First-principles data

Within r²SCAN, hexagonal GeNSc2 [P6_3/mmc, no. 194] is found to have an E_form of -1.4 eV per atom.

Within r²SCAN, pyrite-type nickel diselenide [Pa-3, no. 205] is found to have an E_form of -0.3 eV per atom. In the lab, it shows a formation enthalpy of -108.78 kJ/mol.

Within r2SCANh, orthorhombic bismuth indium oxide (Bi3InO6) [Cmc2_1, no. 36] is found to have an E_form of -1.3 eV per atom.

Within r2SCAN+rVV10, tetragonal copper zinc aluminum telluride (CuZn2AlTe4) [I-4, no. 82] is found to have an E_form of -0.5 eV per atom.

Within r²SCAN, tetragonal lithium silver gallium telluride (LiAgGa2Te4) [I-4, no. 82] is found to have an E_form of -0.5 eV per atom.

monoclinic cadmium cobalt oxide (Cd2Co3O8) [C2/m, no. 12] was studied in r²SCAN, where its E_form equals -1.2 eV per atom.

orthorhombic sodium disilicate (Na2Si2O5) [Ccc2, no. 37] was studied in HSE06, where its E_form equals -2.6 eV per atom. Experimentally, Na2Si2O5 (phase not stated) has a formation enthalpy of -2398 kJ/mol (298 K).

orthorhombic calcium oxide (CaO3) [Aea2, no. 41] was studied in r2SCAN+U+rVV10, where its E_form equals -1.6 eV per atom.

K2Cd2Ge2O7 [C2221] was studied in PBE0, where its E_form equals -1.6 eV per atom.

Within r²SCAN, orthorhombic gold gallium telluride (AuGaTe2) [Ibam, no. 72] is found to have an E_form of -0.3 eV per atom.

Within r²SCAN, rhombohedral titanium nitride (Ti8N5) [R-3m, no. 166] is found to have an E_form of -1.6 eV per atom.

Within HSE06, monoclinic AsCd2P3Sn2 [C2, no. 5] is found to have an E_form of -0.2 eV per atom.

Within r2SCAN+rVV10, TlMgPO4·6H2O [Pmn21] is found to have an E_form of -1.5 eV per atom.

antiperovskite AlCLa3 was studied in r2SCAN+rVV10, where its E_form equals -0.3 eV per atom.

Ba3Sc2WO9 [P-3m1] was studied in r²SCAN, where its E_form equals -3.3 eV per atom.

orthorhombic Gd2CoSn6 intermetallic [Cmmm, no. 65] was studied in r²SCAN, where its E_form equals -0.4 eV per atom.

Within r²SCAN, rhombohedral Na2Zn16Al intermetallic [R3m, no. 160] is found to have an E_form of 0.0 eV per atom.

Within r2SCAN+rVV10, monoclinic barium tellurite (BaTeO3) [P2_1/m, no. 11] is found to have an E_form of -2.2 eV per atom.

Within r2SCAN+U, triclinic K4Fe(P3O9)2·4H2O [P-1, no. 2] is found to have an E_form of -2.1 eV per atom.

orthorhombic Sc3Zn11 intermetallic [Immm, no. 71] was studied in r²SCAN, where its E_form equals -0.3 eV per atom.

orthorhombic scandium manganese boride (ScMn2B4) [Immm, no. 71] was studied in r²SCAN, where its E_form equals -0.6 eV per atom.

trigonal praseodymium neodymium nitride (Pr3Nd2N4) [P-3m1, no. 164] was studied in r²SCAN, where its E_form equals -1.4 eV per atom.

monoclinic thulium zirconium nitride (Tm4ZrN5) [C2/m, no. 12] was studied in r²SCAN, where its E_form equals -2.1 eV per atom.

rhombohedral Li5Sn2 intermetallic [R-3m, no. 166] was studied in r2SCAN+rVV10, where its E_form equals -0.4 eV per atom. Experiment gives Li5Sn2 (R-3m) a formation enthalpy of -282 kJ/mol (δ).